Calculated properties

compound & space group & system & method & result & measured \\
\hline
MoAg & Cmmm & +1% biaxial strain in the (100) plane & GGA-PBE & crystallographic density D$_{x}$ 10.26 g cm⁻³; ⟨d$_{NN}$⟩ 2.658 angstrom; smallest first-neighbour distance of silver 2.658 angstrom; relative change in the (100) interplanar spacing -1.640 % & - \\
orthorhombic Hf$_{2}$TiS$_{6}$ & Immm & - & GGA-PBE & crystallographic density D$_{x}$ 5.711 g cm⁻³; ⟨d$_{NN}$⟩ 2.588 angstrom; unit-cell parameter a 4.590 angstrom; b-axis length 6.188 angstrom; c 12.23 angstrom; average S-site bond length (10 nearest neighbors) 2.915 angstrom & - \\
Cu3Au-type MnZn$_{3}$ & - & spins alternating (001) planes & GGA-PBE & crystallographic density D$_{x}$ 7.549 g cm⁻³; ⟨d$_{NN}$⟩ 2.668 angstrom & - \\
cubic magnesium plumbide & Fm$\bar{3}$m & +2% uniaxial strain along [110] & GGA-PBEsol & crystallographic density D$_{x}$ 5.284 g cm⁻³; ⟨d$_{NN}$⟩ 2.953 angstrom; smallest first-neighbour distance of magnesium 2.953 angstrom; d$_{max}$ from Mg to its first coordination shell 2.982 angstrom; mean lateral strain ε$_{lat}$ -0.504 % & unstrained Mg2Pb (antifluorite, Fm-3m): density = 5.1 g/cm³ \\
tetragonal ZrTiN$_{2}$ & P4/mmm & - & r²SCAN & crystallographic density D$_{x}$ 6.335 g cm⁻³; ⟨d$_{NN}$⟩ 2.215 angstrom; unit-cell parameter a 3.144 angstrom; c 4.431 angstrom; shortest Ti–X distance (X any atom) 2.215 angstrom & - \\
hexagonal silicon carbide & P6$_{3}$/mmc & - & GGA-PBE & crystallographic density D$_{x}$ 3.925 g cm⁻³; ⟨d$_{NN}$⟩ 2.040 angstrom; unit-cell parameter a 2.871 angstrom; c 4.753 angstrom; shortest Si–X distance (X any atom) 2.040 angstrom & SiC (α, P63mc): density = 3.2 g/cm³ (ceramic, sintered) \\
tetragonal MoVN$_{2}$ & P4/mmm & - & GGA-PBEsol & crystallographic density D$_{x}$ 7.878 g cm⁻³; ⟨d$_{NN}$⟩ 2.090 angstrom; unit-cell parameter a 2.970 angstrom; c 4.180 angstrom; average Mo-site bond length (6 nearest neighbors) 2.097 angstrom & - \\
cubic RuSi$_{2}$ & Fm$\bar{3}$m & - & GGA-PBEsol & crystallographic density D$_{x}$ 5.857 g cm⁻³; ⟨d$_{NN}$⟩ 2.437 angstrom; unit-cell parameter a 5.629 angstrom; average Ru-site bond length (8 nearest neighbors) 2.437 angstrom & - \\
tetragonal LaBiGa$_{2}$O$_{6}$ & I$\bar{4}$2m & - & r²SCAN & crystallographic density D$_{x}$ 8.328 g cm⁻³; ⟨d$_{NN}$⟩ 2.067 angstrom; unit-cell parameter a 5.446 angstrom; c 7.844 angstrom; average Bi-site bond length (4 nearest neighbors) 2.434 angstrom & - \\
tetragonal Ta$_{5}$Ge$_{3}$ & I4/mcm & - & GGA-PBE & crystallographic density D$_{x}$ 13.88 g cm⁻³; ⟨d$_{NN}$⟩ 2.668 angstrom; unit-cell parameter a 10.16 angstrom; c 5.200 angstrom; average Ta-site bond length (first coordination sphere) 2.889 angstrom & a = 6.599, c = 12.01 Å (α) \\
diamond-cubic Ge & Fd-3m & - & GGA-PBEsol & crystallographic density D$_{x}$ 5.277 g cm⁻³; ⟨d$_{NN}$⟩ 2.458 angstrom; unit-cell parameter a 5.676 angstrom; average Ge-site bond length (4 nearest neighbors) 2.458 angstrom & density = 5.32 g/cm³ (α), a = 5.658 Å (diamond, table headed low temperature) \\
Fe4C & P-43m & - & GGA-PBE & crystallographic density D$_{x}$ 6.832 g cm⁻³; ⟨d$_{NN}$⟩ 1.798 angstrom; unit-cell parameter a 3.853 angstrom; average C-site bond length (4 nearest neighbors) 1.798 angstrom & a = 3.878 Å \\